DFT results

RPBE on rescaled r2SCAN geometries predicts that a free-standing 1.76 nm thick (001) film of TaAs (space group I41md) (12 atomic layers, unlike faces with the top one Ta-terminated) (remark: not checked against measurements) has an energy per atom relative to the bulk crystal at 0 K of 0.241 eV per atom and an excess energy per unit nominal surface area at 0 K of 1.91 J/m2.

PBEsol ΔSCF on r2SCAN+rVV10 geometries gives an O atom (bonded to H and C, and to Cu of the surface) of intact adsorbed EtOH on clean Cu(100) (adsorbed at an areal density of 0.99/nm²) (remark: not checked against measurements) a core-level O 1s binding-energy shift (relative to O bonded to H and C in gaseous EtOH, after adding the adsorbate-free surface's work function) of -1.20 eV.

HSE06-D3(BJ)//r2SCAN+rVV10 gives H2 adsorbed on a full inhibitor layer of trimethoxy(propyl)silane (bound by Si(nPr)(OMe)3 + H* → SiC5H13O2* + CH4O; 2.5 per nm²) on amorphous HfO2 with 6.7 OH per nm² (1.19 nm² cell) (remark: r2SCAN+rVV10 missed its lab check on layers' densities and losses; one patch of a glass that a learned potential made; the reference surface relaxed to a lower form) a molecular adsorption energy (negative if bound) of -0.06 eV.

PBE0-D3(BJ) gives the gas-phase reaction Zr(NMe2)4 + H2O → Zr(NMe2)3(OH) + HNMe2 (remark: not checked against measurements) a ΔrH(298 K) of -56.8 kJ/mol and a reaction entropy change at 298 K, 1 bar of 46 J/(mol K).

PBE0-D3(BJ) gives the gas-phase reaction BH(NMe2)2 → B(NMe2)2 + H (remark: not checked against measurements) a BDE_298 of 423.6 kJ/mol and a reaction entropy change at 298 K, 1 bar of 122 J/(mol K).

rev-vdW-DF2 on r2SCAN+rVV10 geometries gives the reaction Si-H + NH3 → Si-NH2 + H2 of one molecule with one Si-H bond in a-SiN:H with 20 at.% H (Si₄₄N₆₂H₂₆ model) (one representative site, reacting bond 1.48 Å, attacked Si coordinated by H (1.48 Å) and 3 N (1.73, 1.74, 1.81 Å), leaving H by 1 Si) (remark: barely checked against measurements; the glass is a bond-switching model; probably about 0.2 eV too low, to judge by coupled cluster on molecules; includes a lasting rearrangement of the glass) a transition-state energy relative to the gas-phase molecule and pristine glass of 1.78 eV.

r2SCAN meta-GGA gives bcc Mo(100) roughened by 0.5 monolayer of its own atoms on random lattice sites and then with 3.8 Cl atoms per nm², deposited at random and annealed (mean of 2 realizations, slab cross-section 159 Å²) (remark: not checked against measurements; the bare face reconstructs in this cell) a k∥-conserving fraction of electron reflection of 0.32 and an interband reflection probability of electrons of 0.44.

PBEsol (partly with r2SCAN force constants) + T-matrix and Boltzmann transport gives a P substitutional on N in β-Si₃N₄ (space group P6₃/m) (6h N site, charge +1, 1 unpaired electron, no free-carrier scattering, 1e20 defects/cm³) (remark: the same calculation in r2SCAN missed its lab check on dopants that give free carriers; the defect's scattering is probably a little low; leaves out scattering by the defect's spin or reorientation; this method makes the pure crystal's conductivity far too high; rough, as an atom is too loosely held to be harmonic) an average phonon-defect relaxation rate 1/τ at 2 THz, force-constant change only of 3.3 ns⁻¹, an average phonon-defect relaxation rate 1/τ at 3 THz, force-constant change only of 130 ns⁻¹, an average phonon-defect relaxation rate 1/τ at 4 THz, force-constant change only of 130 ns⁻¹, an average phonon-defect relaxation rate 1/τ at 6 THz, force-constant change only of 95 ns⁻¹, an average phonon-defect relaxation rate 1/τ at 8 THz, force-constant change only of 120 ns⁻¹ and an average phonon-defect relaxation rate 1/τ at 12 THz, force-constant change only of 120 ns⁻¹.

r2SCAN+rVV10 predicts that monoclinic P21/c HfO₂ with 3.12% cation-site Ca doping and 1.56% of O sites vacant for charge compensation (epitaxial constraint: polar phase (111), biaxial strain +3%, orientation of lowest energy for this phase, 1 SQS, Hf₃₁CaO₆₃) has a mean Bader charge on Ca atoms of 1.57 e, a mean Bader charge on Hf atoms of 2.72 e and a mean Bader charge on O atoms of -1.36 e.

rev-vdW-DF2 gives CH₂CHCHC surface species on a CoSi₂(111) slab with silicon termination (remark: this method missed its lab check) a formation energy relative to CH₄(g) and H₂(g) of 4.83 eV.

DFT (PBEsol) predicts that the band of the O-H stretch of OH bonded to Si (2 modes per cell) at the reacting site before the step O-H* + SiMe3(NMe2) → O-SiMe2(NMe2)* + CH4 on a-SiO₂ terminated by OH at an areal density of 4.1 nm⁻² (cell covering 1.5 square nanometres) (remark: such values missed their lab check in r2SCAN+rVV10; one small patch, and a learned potential made the glass) has a harmonic band position averaged over modes with intensities as weights of 3743 cm^-1.

r2SCAN meta-GGA predicts that an In atom (bonded to 6 O; 3.91 Å from the defect) at interstitial H (charge -1; as H on metal; nearest metals In at 1.8 Å, Zn at 2.0 Å, Zn at 2.4 Å, Zn at 2.5 Å and In at 3.2 Å) in a-InGaZnO₄ (low density, 5.24 g/cc) (remark: not checked against measurements; a learned potential made the glass; usually not the lowest form at this charge; without the cell's charged background, about 0.2 eV higher per unit of positive charge; with the core hole its sign may differ) has an initial-state In 1s core-level shift (CLS) from the mean In binding energy in the defect-free film of 0.30 eV and an initial-state contribution to the In 1s binding energy shift, referenced to the same atom with no defect present of -0.12 eV.

HSE06 hybrid DFT gives an Al-site vacancy in wurtzite AlN (spin state with total moment 1 μB for defect charge -2 and 0 μB for defect charge -3, metastable form of the defect at charge -2) a (−2/−3) triple acceptor level above the valence band of 2.80 eV and a (−2/−3) triple acceptor level below the conduction band of 2.79 eV.

r2SCAN+rVV10 gives anatase-phase TiO₂ in which germanium replaces 2 of the titanium atoms in 8 formula units (one SQS supercell relaxed to zero stress, C2/m symmetry) (remark: not checked against measurements) a fraction of O character at the top of the valence band of 0.97 and a Ti contribution to the conduction band minimum of 0.98.

r2SCAN+rVV10 predicts that the reaction Zn(N2H4)* + 2 Cl* → Zn vacancy + ZnCl2(N2H4)(g) at a top Zn atom (originally bonded to 4 Cl) on δ-phase ZnCl₂(100) (simulation cell with a 1.82 nm² cross-section parallel to the surface) (remark: not checked against measurements) has a desorption energy (E_des) of the etch product of 2.42 eV.

PBE0-D3(BJ)/SMD//B3LYP-D4 predicts that Si–O bond cleavage in the low-k organosilicate cluster model Si(CH₃)(OH)₂–OSiH₃ by two HF molecules in aqueous solution (3 extra explicit H2O, [preassociated etchant] = 1 M, associative mechanism) (remark: this method missed its lab check) has an effective activation Gibbs energy at 25 °C (maximum rise above the lowest preceding minimum, reactants included) of 72.2 kJ/mol and a log10 of the per-bond transition state theory rate in s⁻¹ at 25 °C with 1 M preformed etchant complex of 0.1.

r2SCAN + T-matrix and Boltzmann transport gives Sc on a lattice site in cubic C (space group Fd3̄m) (charge state +1, free-carrier scattering neglected) (remark: this method missed its lab check on dopants that give free carriers; rough, as its electronic state depends on the k-points) a κ_lat(300 K) at a defect concentration of 1×10¹⁷ cm⁻³ of 2320 W/(m K), a phonon heat conductivity for 1 × 10¹⁸ defects per cubic centimetre at 300 K of 2140 W/(m K), a κL at 300 K with 1 × 10¹⁹ defects/cm³ of 1390 W/(m K) and a lattice thermal conductivity at 300 K for a defect concentration of 1 × 10²⁰ cm⁻³ of 465 W/(m K).

DD-r2SCAN predicts that an O-on-N antisite defect adjacent to a N-site vacancy in sinoite (Si₂N₂O) (lowest-energy configuration for each charge state) (remark: the supercell may bias an open shell's anisotropy; not checked against measurements) has a sensitivity of the defect formation energy to biaxial tensile strain in the (001) plane, charge state -1, electron chemical potential at the VBM of -150 meV/% and a strain coefficient of the formation energy for uniaxial stress along [100], tension positive, charge state q = -1, EF = VBM of 7 meV/%.

HSE06 (partly with r2SCAN force constants) + T-matrix and Boltzmann transport gives a Cl substitutional on P in zinc-blende GaP (q = +2, defect density 1×10²⁰ cm⁻³, without phonon-carrier scattering) (remark: the same calculation in r2SCAN missed its lab check on dopants that give free carriers; the defect's scattering is probably a little low) a suppression of the phonon thermal conductivity at 300 K of 68 % and an additional thermal resistivity at 300 K of 18 m K/kW.

r2SCAN with semicore states gives an In atom (bonded to 5 O at 2.09 to 2.18 Å) (the lower in coupling of 2 such) in amorphous indium gallium zinc oxide with an atomic ratio of In:Ga:Zn = 2:1:2 (quenched sample no. 3, free of defects) (remark: such values missed their lab check, which had only other elements; a learned potential made the glass) a ¹¹⁵In quadrupolar coupling constant C_Q of 198 MHz.

r2SCAN with HSE06 band edges predicts that a C substitutional on F in rutile MgF₂ (using elemental reference phases for the atomic chemical potentials) (remark: not checked against measurements) has a ΔHf (EF = E_VBM + Eg/2) of 11.39 eV and a preferred defect charge q with the electron chemical potential at mid-gap of 0.00 e.

ωB97M-V//ωB97X-D3(BJ) gives gaseous P(OMe)3 (name: trimethoxyphosphine) an O 2p character of the orbital vacated on vertical ionization of 40 %, a P 3p character of the orbital vacated on vertical ionization of 30 %, a P 3s character of the orbital vacated on vertical ionization of 19 %, a C 2p character of the orbital vacated on vertical ionization of 5 % and an RMS radius of the vertically ionized orbital of 1.7 angstrom.

RPBE//r2SCAN+rVV10 predicts that the reaction Si3H8(g) + H* → SiH3* + Si2H6(g) (exchange with a surface group; the molecule's Si atom gives one of its own H atoms to the leaving group, and takes the surface's) at a surface Si atom on Si(001)-(2×1):H with a single P atom directly beneath the reaction site (cell cross-section 2.36 nm² parallel to the surface) (remark: not checked against measurements; other bonds change too) has an E(separated products) − E(separated reactants) of 0.00 eV, a pre-desorption reaction energy, from separated reactants to adsorbed products of 0.25 eV and a ΔE_des of the gaseous product of -0.25 eV.

RPA+rSE@PBEsol//r2SCAN+rVV10 predicts that H₂O/fluorinated α-Al₂O₃(0001) (15.3 bridging F nm⁻²) (associative (non-dissociative) adsorption at 0.73 nm⁻²) (remark: not checked against measurements) has an electronic adsorption energy ΔE_ads, exothermic negative of -0.13 eV.